| Crystal | Space group | Method | Electronic DOS at the Fermi energy [per eV per atom] |
|---|---|---|---|
| AuBa3 | P4/mmm | r²SCAN | 0.73 |
| Ge2InSr5 | I4/mcm | r²SCAN | 0.29 |
| AlTa | Cmmm | r²SCAN | 0.33 |
| Ca3Ir2Si3 | Cmcm | r²SCAN | 0.48 |
| Ag4SnSe4 | Cmcm | r2SCAN+rVV10 | 0.010 |
| Al3MgNi6 | P2_1/m | r²SCAN | 0.52 |
| Ni16Si7V6 | Fm-3m | r²SCAN | 0.64 |
| Co2LaSb2 | I4/mmm | r²SCAN | 0.42 |
| Ge2La5Sb | I4/mcm | r²SCAN | 0.77 |
| Au2Pd6Zr | P4_2/mnm | r²SCAN | 0.38 |
| BaIn6Bi2 | P4/mmm | r2SCAN+rVV10 | 0.44 |
| AuPd8Sr3 | R-3m | r²SCAN | 0.57 |
| Y4SnC2Bi | P-6m2 | r²SCAN | 0.38 |
| NiTe2Ti6 | P-62m | r²SCAN | 0.69 |
| La3BC3 | Cmcm | r²SCAN | 0.043 |
| BaMg9Y2 | R-3m | r²SCAN | 0.77 |
| Au4FePd5 | P4/mmm | r²SCAN | 0.50 |
| FePt3Ti | C2/c | r²SCAN | 0.67 |
| AgBa12Pt5 | C2/m | r2SCAN+rVV10 | 0.55 |
| Ni4Pt4V3 | Immm | r²SCAN | 1.00 |
| Fe2Ni6V | C2/m | r²SCAN | 0.76 |
| MnPtSi | P-6m2 | r²SCAN | 0.36 |
| Mg2PtZn | I-4m2 | r²SCAN | 0.24 |
| AlCa2Y | P4mm | r²SCAN | 0.65 |
| ordered Ba0.5Sr0.5Bi2 | Pm | r2SCAN+rVV10 | 0.17 |
| Co5Y8 | P2_1/c | r²SCAN | 0.76 |
| Ga2Pt9Ta | P4/mmm | r²SCAN | 0.40 |
| CLa6Te5 | C2/m | r2SCAN+rVV10 | 0.57 |
| Th2Fe17 | R-3m | r²SCAN | 0.63 |
| Ca6PtZn5 | Cmmm | r²SCAN | 0.63 |
| Ca3Pt2Bi3 | Cmcm | r2SCAN+rVV10 | 0.31 |
| CeLaSi | I4/mmm | r²SCAN | 1.12 |